Simulation summary

Task: estimate the PET-OMAD-S+D3(BJ) (machine-learned potential) result for In substituting for Ga (site 2 of 2) in Sc5Ga3N8 [P2/m] (1 in 6).
Answer: substitution energy E_sub 1.0 eV

Q: What does HSE06 hybrid DFT give for the V(S)^{0} defect in Y2Tl2SSe3 [P3m1, trigonal] (32-atom cell, from the pure elements) (remark: doubtful: it includes the strain energy of another functional's geometry)?
A: The ΔEf is 4.2 eV.

Q: What does MACE-MPA-0 (machine-learned potential) give for HfSc2MnRu2 [I4/mmm, tetragonal]?
A: The volume per atom is 17 A^3/atom.

Q: What does r2SCAN meta-GGA give for the (010) surface of Rb4Au2O [C2/m] (4.3 Å film)?
A: The VBM depth below vacuum is 2.3 eV.

Task: estimate the r2SCAN meta-GGA result for ZrNi2Si2 [P4/nmm, tetragonal].
Answer: DOS within ~0.4 eV of EF 0.449 states/eV per atom

Q: What does DFT (PBEsol) give for Pd10ZnCuBi2 [I4/mmm, tetragonal]?
A: The formation energy per atom is -0.2 eV atom⁻¹.

Q: What does r2SCAN meta-GGA give for a (100) film of Y2Ge3N4O3 (about 8 Å thick (on the ordered crystal's own axes), with As for the outermost N)?
A: The VBM depth below vacuum is 5.7 eV.

Q: What does AM05 give for MoWRu6Ge8 [R3, rhombohedral] (remark: doubtful: it includes the strain energy of another functional's geometry)?
A: The formation energy per atom is -0.2 eV atom⁻¹.

Q: What does SCAN+rVV10 give for the Pb(Pt) defect (11-fold site) in Pt2Ge [P31m, trigonal] (1 in 18)?
A: The DOS within ~0.4 eV of EF is 0.223 states/eV per atom.

Q: What does HSE06 hybrid DFT give for a (110) thin film of Ta5Nb4Pt (about 9 Å thick ({110} on the underlying cubic axes))?
A: The theoretical Eg is 0.0 eV.

Task: estimate the r²SCAN+D4 result for CuGa4AlO8 [F-43m, cubic].
Answer: DOS within ~0.4 eV of EF 0.484 states/eV per atom

Q: What does r2SCAN meta-GGA give for the C(i)^{0} defect in Y2AuZn3Ga4 [P-4m2, tetragonal] (30-atom cell)?
A: The maximum change in position of a host atom is 0.250 Å.

Task: estimate the DFT-LDA result for the (100) surface of CdHg2SeTe2 [Cmc2_1, orthorhombic] (13.5 Å film).
Answer: VBM depth below vacuum 5.4 eV

Task: estimate the r2SCAN meta-GGA result for a sheet of Zr3S5Te.
Answer: EA 5.1 eV

Task: estimate the HSE06 hybrid DFT result for Cu substituting for Au in Nb2AuC [R-3m] (1 in 7).
Answer: DOS within ~0.4 eV of EF 0.414 states/eV per atom

Task: estimate the HSE06 hybrid DFT result for the (100) surface of Nb6PtGa [I4/mmm, tetragonal] (4.8 Å film) (remark: doubtful: it includes the strain energy of another functional's geometry).
Answer: surface energy σ 2.1 J/m2